compound & space group & theory & remark & result \\
\hline
trigonal CaBeSbH & No. 156 & RPA@r2SCAN & - & formation energy per atom -0.65 eV atom⁻¹ \\
Pt2Si3 & P63/mmc & rev-vdW-DF2 & - & formation energy per atom -0.48 eV atom⁻¹ \\
CuAlI4 & I-4 & N12 & - & formation energy per atom -0.50 eV atom⁻¹ \\
monoclinic TiNbMo2 & No. 6 & PET-OMat-S (machine-learned potential) & without LO-TO splitting & maximum zone-center phonon frequency (no LO-TO splitting) 235 1/cm \\